First-principles data

| compound | symmetry | method | E_ads(CO) − E_ads(H₂O) on a metal or metalloid ion [eV] | cation-site CO adsorption energy [eV] | cation-site H₂O adsorption energy [eV] |
|---|---|---|---|---|---|
| (001)-oriented scheelite-type barium molybdate surface | No. 88 | r2SCAN+rVV10 | 0.48 | -0.32 | -0.79 |